When Al$_5$Co$_2$ (P6$_3$/mmc) is calculated with PBEsol (remark: doubtful: the average over energy may be far from the value at the Fermi level itself, and can even change the other way), the density of states within about 0.4 eV of the Fermi level is 0.288 states/eV per atom.
When Al$_5$Cu$_4$Au(010) (Cm) (film 4.1 angstroms in thickness) is calculated with BLYP (remark: doubtful), the density of states within about 0.2 eV of the Fermi level is 0.415 states/eV per atom.
We ran r²SCAN+rVV10 on delta′-niobium(III) nitride(10$\bar{1}$0) (P6$_3$/mmc) (film 5.2 angstroms in thickness) and found that its work function is 3.70 eV. Experiment gives NbN (phase not stated) a work function of 3.92 eV.
When vacancy-ordered double perovskite rubidium hexabromostannate(IV) is calculated with LDA, the calculated smallest direct gap is 1.128 eV.
When theta-tantalum(III) nitride(11$\bar{2}$0) (film 13.2 angstroms in thickness) is calculated with LDA, the work function is 4.69 eV. As measured, TaN (phase not stated) has a work function of 4.3 eV (film, approximate, gate metal).
We ran PBEsol on AgIrTe$_4$ (P2$_1$/c) and found that its shortest distance between two atoms is 2.641 Å.
We ran SCAN on AuYGe(11$\bar{2}$0) (P6$_3$mc) (film 4.5 angstroms in thickness) (remark: doubtful: it includes the strain energy of another functional's geometry) and found that its surface energy is 1.45 J/m2.
We ran PBEsol on a sheet of In4Se3S (remark: doubtful: it includes the strain energy of another functional's geometry) and found that its energy of formation is -0.48 eV/atom.